the reaction Ru(acac)2(CO)* → Ru(acac)(CO)* + acac* on Ru(10-11), acac: acetylacetonate
functional: harmonic transition-state theory on r2SCAN+rVV10//rev-vdW-DF2
remark: the same calculation in rev-vdW-DF2 missed its lab check on barriers; the barrier may be too low, as DFT didn't follow the whole path
log₁₀ of the forward rate constant kf (s⁻¹) at 200 °C: 6.8
log₁₀ of the forward rate constant kf (s⁻¹) at 300 °C: 8.0
log₁₀ of the forward rate constant kf (s⁻¹) at 400 °C: 8.8
log₁₀(k_−1/s⁻¹), reverse step, per site with θ = 1 for each reacting adsorbate, T = 300 °C: 0.7